LAK on r2SCAN geometries run on In2O3 in the amorphous phase, O atom (bonded to 3 In; 2.65 Å from the defect) at interstitial H (charge -1; as H on metal; nearest metals In at 1.9 Å, In at 2.0 Å, In at 2.9 Å, In at 3.1 Å and In at 3.1 Å) (remark: such values missed their lab check; a learned potential made the glass; usually not the lowest form at this charge) finished: ¹⁷O quadrupolar coupling constant C_Q = 4.34 MHz
ωB97M-V/SMD//B3LYP-D4 run on Si–N bond cleavage by aqueous HF2⁻ in the silicon nitride cluster model Si(OH)3-NH2, 1 M etchant, 3 more waters treated explicitly, associative channel (remark: this method missed its lab check) finished: electronic energy change on forming the reactant complex from the isolated reactants = -61.2 kJ/mol, electronic energy of the first transition state (Si-F bond formation) relative to the separated reactants = -49.8 kJ/mol, relative electronic energy of the adduct intermediate (separated reactants set to zero) = -112.3 kJ/mol, ΔE(TS2, Si–N cleavage) relative to separated reactants = -89.8 kJ/mol, ΔE_elec of the product complex vs. separated reactants = -117.2 kJ/mol